DFT results

compound & system & theory & remark & initial-state Ga 1s binding-energy shift (relative to its element's mean in the defect-free film) [eV] & initial-state Ga 1s binding-energy shift (relative to the same atom without the defect) [eV] \\
\hline
glassy InGaZnO₄ & Ga atom (bonded to 5 O; to 4 O without the defect; 2.53 Å from the defect) at interstitial H (charge +1; as a hydroxyl; nearest metals Ga at 2.5 Å, Zn at 2.5 Å, Zn at 2.7 Å, Ga at 2.7 Å and Ga at 2.8 Å) & r2SCAN & not checked against measurements; a learned potential made the glass; includes a lasting rearrangement of the glass; without the cell's charged background, about 0.2 eV higher per unit of positive charge; with the core hole its sign may differ & 0.15 & 0.26 \\